Formula & System & Theory & Adsorption-induced deformation energy of the surface [eV] & Adsorbate deformation energy [eV] & Interaction energy (E_int) of the distorted fragments, adsorbate and surface [eV] & Adsorption energy contribution from nonlocal vdW correlation [eV] \\
\hline
Hf(MeCp)2Me(OMe) adsorbed on α-cristobalite SiO2(101) with 4.9 single silanols per nm² & molecular adsorbate, areal density 0.61 nm⁻² & r2SCAN+rVV10 & 0.22 & 0.14 & -1.49 & -0.55 \\